Computed values

Task: estimate the PW91 result for cubic Li<sub>3</sub>Mg<sub>5</sub> (Im-3m) (remark: doubtful: it includes the strain energy of another functional's geometry).
Answer: mixing enthalpy (reference states: Li and Mg, both in space group Im-3m) -70.56 meV atom⁻¹